Compound; Space group; System; Theory; Remark; Energy of substitution [eV]
ordered Cd0.5Hg0.5S; P3m1; Bi substitutional on S (next to 4 Cd), 1 of 16 replaced; HSE06; doubtful: it includes the strain energy of another functional's geometry; 3.20
ScOF; Fddd; Ti substituting for Sc, 1 in 8; vdW-DF-C09; doubtful: it includes the strain energy of another functional's geometry; 2.47
Hf2NbTe8Ti; P1; Br substitutional on Te (site 8 of 8), 1 of 16 replaced; SCAN+rVV10; -; -0.74
Al4AsInSb4; R3m; Mg substitutional on In, 1 of 4 replaced; HSE06; doubtful: it includes the strain energy of another functional's geometry; 0.12
Mo3S2Te6Ti; P3m1; As substitutional on Te (site 1 of 6), 1 of 24 replaced; rVV10; -; 0.52
AlB2-type B2Nb; P6/mmm; Cd substitutional on Nb, 1 of 8 replaced; TM; -; 5.00
rock-salt PbTe; -; Ni substitutional on Pb, 1 of 16 replaced; PBEsol; -; 2.22
Cu2RhTi; I4/mmm; Zr substitutional on Ti, 1 of 9 replaced; PBEsol; -; -0.01